First-principles data

Calculations on the (001) facet of monoclinic Pb2O3 [P2_1/c, monoclinic] (t_film = 7.2 Å) with HSE06 yield an ionization potential of 6.10 eV.

Calculations on a two-dimensional structure of monoclinic Sb2AsS2 [C2/m, monoclinic] (N = 3 layers) with r2SCAN+D3(BJ)+SOC yield an ionization potential of 4.51 eV.

With rVV10, we obtain for a sheet of TeSe2 [C2/m] (4 layers) an ionization potential of 4.94 eV.

With r2SCAN, we obtain for the (11-20) surface of BaHfAs2 [P63/mmc] (4.0 Å film) an ionization potential of 4.03 eV.

Calculations on the (10-10) facet of rhombohedral BaHfS3 [R-3c, rhombohedral] (t_film = 4.1 Å) with r2SCAN yield an ionization potential of 6.44 eV.

With rVV10, we obtain for a two-dimensional structure of monoclinic ordered W0.5Mo0.5S1.5Se0.5 [Cm, monoclinic] (N = 2 layers) (remark: doubtful) an ionization potential of 5.79 eV.

Calculations on a two-dimensional structure of rhombohedral CaBi2S4 [R-3m, rhombohedral] (N = 2 layers) with HSE06+D3 yield an ionization potential of 6.70 eV.

With LDA, we obtain for the (100) surface of CdZnS2 [P-4m2] (5.9 Å film) an ionization potential of 5.90 eV.

With LDA, we obtain for the (010) facet of monoclinic ordered In0.5Al0.5P0.25Sb0.75 [Cm, monoclinic] (t_film = 6.6 Å) an ionization potential of 5.15 eV.

With HISS, we obtain for the (11-20) surface of HgZn2Se2Te [P3m1] (4.2 Å film) an ionization potential of 6.35 eV.

With HSE06, we obtain for a (100) film of MgZn3O4 (about 11 Å thick, with Sn for the outermost Zn) an ionization potential of 5.12 eV.

With MGGAC, we obtain for a two-dimensional structure of trigonal H2Cd2O3 [P-3m1, trigonal] (number of layers: 1) an ionization potential of 4.19 eV.